Computed values

the RPA on formation and cohesion (on r²SCAN's orbitals) gives BaSnS₂ in #14 a cohesive energy E_coh from ACFDT-RPA of 4.16 eV atom⁻¹.
r²SCAN+DMFT at 600 K with a fixed double counting gives Mn4Co11Ge5 in R-3m a magnetic-ion contribution to the states at the poorer edge of the DMFT gap (0 if there is no gap or a wide band sets it) of 0.00 %.
r²SCAN predicts that BaAu3Sb in Cmcm has a magnetic moment of 0.00 μ_B/atom.
r²SCAN predicts that MgGaAlTe4 in I-4 has a formation energy of -0.66 eV atom⁻¹.
r²SCAN with spin-orbit coupling in second variation gives La₂Mn₂O₃Se₂ in #139 a r2SCAN orbital moment on the atom with the largest magnetic moment of 0.000 μ_B.
the Wannier-Mott model (on r²SCAN's masses and permittivity) gives CaB₂C₆ in #42 (remark: by the Wannier-Mott model) a computed Eb of the optical-gap exciton of 0.03 eV.
r²SCAN predicts that Cs₂Ba(SeO₃)₂ in #166 has a bulk modulus K of 31 GPa.
r²SCAN+rVV10 gives the (001) surface of Ga₂SnSiS₆ in #43 an E_surf of 0.41 J m⁻².
the RPA on formation and cohesion (on r²SCAN's orbitals) gives rock-salt BaTe in Fm-3m a formation energy in the random phase approximation of -2.10 eV atom⁻¹ and a cohesive energy E_coh from ACFDT-RPA of 4.11 eV atom⁻¹. As measured, it has a formation enthalpy of -269.6 kJ/mol and a cohesive energy of 3.66 eV per atom (heats of formation).
HSE predicts that BiCu3Se4 in I-42m has a computed energy band gap of 0.00 eV.
r²SCAN+U gives SmCrO3 in Pnma a bulk modulus K of 201 GPa.
r²SCAN predicts that K3SbO4 in P2/c has a G of 21 GPa and an elastic modulus (E) of 57 GPa.
HSE predicts that BaSrMgAs₂ in #36 has a computed Eg (direct) of 1.71 eV.
r²SCAN+rVV10 predicts that the (111) surface of half-Heusler ZrRhSb (remark: may be polar) has an E_surf of 2.10 J m⁻².
r²SCAN+rVV10 gives the (110) surface of In₄SbAs₃ in #215 an E_surf of 0.63 J m⁻².
r²SCAN predicts that Co3CuN in Pm-3m has a volume of 10.3 Å³ per atom.